Q: What does DFT (PBEsol) give for Ga4InN5 (R-3m) (on the lattice of Sc4InN5)?
A: The D(E) averaged from about 0.2 eV below to about 0.2 eV above EF is 0.201 states/eV per atom.

Q: What does LAK give for hexagonal tantalum niobium nitride (TaNb2N3) (P-6m2) (+1.5% equibiaxial strain in (0001))?
A: The D(E) averaged from about 0.2 eV below to about 0.2 eV above EF is 0.046 states/eV per atom.

Q: What does DFT-LDA give for hexagonal molybdenum nitride (MoN) (P63/mmc) (-4.5% [0001] uniaxial strain)?
A: The D(E) averaged from about 0.2 eV below to about 0.2 eV above EF is 0.396 states/eV per atom.

Task: estimate the r2SCAN+D3(BJ) result for trigonal In2GaSeS3 (P3m1) (+1.5% [11-20] uniaxial strain).
Answer: D(E) averaged from about 0.2 eV below to about 0.2 eV above EF 0.432 states/eV per atom, strain energy Es 0.325 meV atom⁻¹ and uniaxial tensile stress (negative in compression) 0.508 GPa

Task: estimate the DFT (PBE) result for rock-salt InP (Fm-3m).
Answer: D(E) averaged from about 0.2 eV below to about 0.2 eV above EF 0.556 states/eV per atom, ⟨vF⟩ 7.052 10⁵ m/s, Voigt–Reuss–Hill shear modulus 35.34 GPa, Hill-averaged Young's modulus 91.52 GPa, ΔE relative to the ZB phase 243.8 meV atom⁻¹ and Hill-averaged Poisson ratio 0.295
When InP (F-43m) is measured, the shear modulus is 34 GPa and the Young's modulus is 86 GPa. When InP (zincblende, F-43m) is measured, the Poisson's ratio is 0.369 (single crystal, 300 K, stress and transverse strain within {111} plane, from measured elastic constants, ultrasonic wave velocities).

Q: What does rSCAN give for a free-standing 2D crystal of platinum telluride (Pt3Te2) (under an in-plane biaxial strain of +2%) (remark: doubtful)?
A: The D(E) averaged from about 0.2 eV below to about 0.2 eV above EF is 0.329 states/eV per atom.

Task: estimate the DFT (r2SCAN) result for HfWN2 (P-6m2) (at 8 GPa).
Answer: D(E) averaged from about 0.2 eV below to about 0.2 eV above EF 0.214 states/eV per atom and ⟨vF⟩ 2.893 10⁵ m/s

Q: What does SCAN give for tetragonal intermetallic TiTaCo6 (P4/mmm) (+3% [100] uniaxial strain)?
A: The D(E) averaged from about 0.2 eV below to about 0.2 eV above EF is 0.714 states/eV per atom, the strain energy Es is 8.850 meV atom⁻¹ and the uniaxial tensile stress (negative in compression) is 8.323 GPa.

Q: What does DFT (PBE) give for hexagonal vanadium selenide (VSe) (P63mc)?
A: The D(E) averaged from about 0.2 eV below to about 0.2 eV above EF is 0.656 states/eV per atom, the ⟨vF⟩ is 2.787 10⁵ m/s, the spin polarization near the Fermi level is 88.29 % and the maximum site-projected spin moment is 2.416 Bohr magnetons.

Q: What does revPBE give for tetragonal hafnium titanium nitride (HfTiN2) (P4/mmm) (-1% equibiaxial strain in (001))?
A: The D(E) averaged from about 0.2 eV below to about 0.2 eV above EF is 0.427 states/eV per atom, the ⟨vF⟩ is 7.025 10⁵ m/s, the strain energy Es is 4.374 meV atom⁻¹ and the ⟨σ∥⟩ (tension positive) is -6.317 GPa.

Q: What does WC give for CaBe2Ge2-type SrPt2As2 (-2.4% equibiaxial strain in (100))?
A: The D(E) averaged from about 0.2 eV below to about 0.2 eV above EF is 0.503 states/eV per atom.

Q: What does rev-vdW-DF2 give for rhombohedral GeSi4C5 (R3m) (external pressure of 0.5 GPa)?
A: The D(E) averaged from about 0.2 eV below to about 0.2 eV above EF is 0.171 states/eV per atom.

Task: estimate the DFT (PBE) result for tetragonal intermetallic Ta2Ir (I4/mcm).
Answer: D(E) averaged from about 0.2 eV below to about 0.2 eV above EF 0.856 states/eV per atom, Voigt–Reuss–Hill shear modulus 77.18 GPa, Hill-averaged Young's modulus 209.4 GPa, c11 359.1 GPa, c12 210.1 GPa and c13 158.4 GPa

Task: estimate the DFT (PBE) result for monoclinic manganese cobalt boride (MnCoB8) (P2/m).
Answer: D(E) averaged from about 0.2 eV below to about 0.2 eV above EF 0.352 states/eV per atom, spin polarization near the Fermi level -3.97 % and maximum site-projected spin moment 0.602 Bohr magnetons

Task: estimate the DFT (PBEsol) result for monoclinic palladium zinc tin germanide (Pd3Zn3SnGe) (Pm) (+2.4% equibiaxial strain in (001)).
Answer: D(E) averaged from about 0.2 eV below to about 0.2 eV above EF 0.315 states/eV per atom, strain energy Es 6.689 meV atom⁻¹ and ⟨σ∥⟩ (tension positive) 2.959 GPa

Task: estimate the DFT-LDA result for monoclinic palladium nickel germanide (PdNiGe2) (P21/m) ((001)-plane biaxial strain: +3%, cell clamped out of plane).
Answer: D(E) averaged from about 0.2 eV below to about 0.2 eV above EF 0.324 states/eV per atom and ⟨σ∥⟩ (tension positive) 9.266 GPa